Simulation summary

formula; case; theory; remark; base-10 logarithm of the equilibrium fractional coverage of the intact adsorbate at 250 °C, without reactions
amorphous SiO2 with 4.1 OH per nm²; "tricarbonyl(trimethylenemethane)ruthenium adsorbed on a full inhibitor layer of benzotriazole (bound by benzotriazole + OH* → C6H4N3* + H2O; 2.1 per nm²), 1.45 nm² cell, gas at 10 Pa"; transition-state theory on r2SCAN+rVV10; "not checked against measurements; one patch of a glass that a learned potential made; the slab has a lower form; with estimated vibrations"; -6.9